First-principles data

Crystal; Space group; Case; Theory; Remark; Result
Mo; Im-3m, no. 229; Si_Mo-C_i pair, 108-atom host supercell; r²SCAN; "not checked against measurements; the interaction reaches far, so further shells and periodic images may matter"; E_b of the most stable configuration found (E_b > 0 for attraction) 0.668 eV
Rh; Fm-3m, no. 225; Mn_Rh-O_i pair, pair at 1.81 Å in a cell of 108 lattice sites, no bridging host atoms, 3 Rh in the first shell of O; r²SCAN; not checked against measurements; binding energy of the complex (positive if association is favoured) 0.611 eV
Cu; Fm-3m, no. 225; Zn_Cu–Cl_Cu defect pair, 108-site supercell, pair separation 2.87 Å, lattice-site separation 2.53 Å, 4 common host neighbors; r²SCAN; this method missed its lab check on indium's pairs in Cu and Ag; binding energy of the complex (positive if association is favoured) 0.003 eV
Ru; P63/mmc; Al-P pair (Al on Ru's site and P on Ru's site), 96-site supercell; r²SCAN; "this method missed its lab check on indium's pairs in Cu and Ag; the interaction reaches far, so further shells and periodic images may matter"; E_b of the most stable configuration found (E_b > 0 for attraction) 0.136 eV